r²SCAN+U shifted to the HSE06 gap gives FeAs2O4 in P42/mbc a n(E ⊥ c) at 589 nm of 2.01 and an index of refraction for c-polarized light (589 nm) of 2.11. r²SCAN shifted to the HSE06 gap predicts that LiSrAs in Pnma, no. 62 has a RI at 589 nm (along a) of 3.33, a refractive index nb at 589 nm of 3.18 and an index of refraction for c-polarized light (589 nm) of 3.19. r²SCAN+rVV10 shifted to the HSE06 gap gives C9H11Br2NO5 in P-1, no. 2 a n(589 nm) at 38° from the a axis of 1.70, an index of refraction at 589 nm for light polarized 21° from the c-axis of 1.73 and a real part of the refractive index at 589 nm with the electric field 17° off the b axis of 1.75. r²SCAN+rVV10 shifted to the HSE06 gap gives C20H20N10NiO2S4 in P-1, no. 2 a n(589 nm) at 28° from the a axis of 1.61, an index of refraction at 589 nm for light polarized 36° from the c-axis of 2.15 and an index of refraction at 589 nm for light polarized 60° from the c-axis of 2.20. r²SCAN shifted to the HSE06 gap predicts that Ta(PO4)2 in Pnma, no. 62 has a RI at 589 nm (along a) of 1.49, a refractive index nb at 589 nm of 0.60 and an index of refraction for c-polarized light (589 nm) of 1.71. r²SCAN+rVV10 shifted to the HSE06 gap predicts that CsLiZnCl4 in P21/m, no. 11 has a refractive index nb at 589 nm of 1.69, a n(589 nm) at 24° from the a axis of 1.70 and an index of refraction at 589 nm for light polarized 39° from the c-axis of 1.71. r²SCAN shifted to the HSE06 gap gives Tb2GeNbN5 in Cmc21, no. 36 a RI at 589 nm (along a) of 3.37, a refractive index nb at 589 nm of 3.13 and an index of refraction for c-polarized light (589 nm) of 3.13. r²SCAN shifted to the HSE06 gap predicts that Cs2Ni2PaS4 in C2/m, no. 12 has a principal refractive index at 589 nm approximately along b* of 2.74, an index of refraction at 589 nm for light polarized 8° from the c-axis of 2.61 and an index of refraction for 589 nm light polarized perpendicular to the bc-plane of 3.41. r²SCAN shifted to the HSE06 gap predicts that Li6NpO6 in R-3m, no. 166 has a n(E ⊥ c) at 589 nm of 1.83 and an index of refraction for c-polarized light (589 nm) of 1.76. r²SCAN+rVV10 shifted to the HSE06 gap gives BaHgSnS4 in Ama2, no. 40 a RI at 589 nm (along a) of 2.40, a refractive index nb at 589 nm of 2.42 and an index of refraction for c-polarized light (589 nm) of 2.62. r²SCAN shifted to the HSE06 gap predicts that Li5CuF8 in R-3m, no. 166 has a n(E ⊥ c) at 589 nm of 1.52 and an index of refraction for c-polarized light (589 nm) of 1.54. r²SCAN+rVV10 shifted to the HSE06 gap predicts that C9H15BN8 in P-1, no. 2 has a n(589 nm) at 17° from the a axis of 1.58, a real part of the refractive index at 589 nm with the electric field 24° off the b axis of 1.70 and an index of refraction at 589 nm for light polarized 23° from the c-axis of 1.76. r²SCAN+rVV10 shifted to the HSE06 gap gives C16H14F3N5O in P21, no. 4 a n(589 nm) at 28° from the a axis of 1.58, a refractive index nb at 589 nm of 1.80 and an index of refraction at 589 nm for light polarized 17° from the c-axis of 1.81. r²SCAN+rVV10 shifted to the HSE06 gap predicts that Rb2SrPaS4 in P2/m, no. 10 has an index of refraction at 589 nm for light polarized 34° from the c-axis of 2.07, a refractive index nb at 589 nm of 2.16 and a n(589 nm) at 17° from the a axis of 2.27. r²SCAN+U+rVV10 shifted to the HSE06 gap gives VCl2·2H2O in C2/m a refractive index nb at 589 nm of 1.66, a n(589 nm) at 35° from the a axis of 1.69 and an index of refraction at 589 nm for light polarized 42° from the c-axis of 1.76. r²SCAN+rVV10 shifted to the HSE06 gap gives CaGa2Br8 in C2/m a refractive index nb at 589 nm of 1.82, an index of refraction at 589 nm for light polarized 28° from the c-axis of 1.86 and a n(589 nm) at 23° from the a axis of 1.88.